[r2SCAN+rVV10] cluster of 2 W atoms on the bare monoclinic ZrO2(-111) surface, lowest-energy 2D structure, lying flat: shortest W-W distance in the cluster = 2.19 Å, minimum distance to surface O atoms = 2.01 Å, net Bader charge of the cluster = 0.61 e, Σm_Hirshfeld over the cluster atoms (spin only) = 0.0 μ_B, adhesion energy from a single-point free-cluster reference at the supported geometry (positive if bound) = 4.14 eV